DFT results

Q: What does DFT (r2SCAN) give for Ti₆IrGa [Pm3̄]?
A: The mean atomic volume is 16.0 Å3/atom.

Q: What does DFT (r2SCAN) give for Ti4Ni2C [Fd-3m]?
A: The mean atomic volume is 13.1 Å3/atom.